Simulation summary

With hybrid DFT (HSE06), we obtain for orthorhombic Zr$_2$Zn$_2$AlIn$_3$ (space group Fmmm, #69) a longitudinal acoustic velocity (polycrystalline average) of 4.972 km/s, a polycrystalline transverse sound velocity of 2.939 km/s and a θ$_D$^el of 361.5 K.

Calculations on cubic CaLaAgGa (space group F-43m, #216) with PET-OMat-S (machine-learned potential) yield a longitudinal acoustic velocity (polycrystalline average) of 3.657 km/s, a polycrystalline transverse sound velocity of 1.964 km/s and a θ$_D$^el of 219.1 K.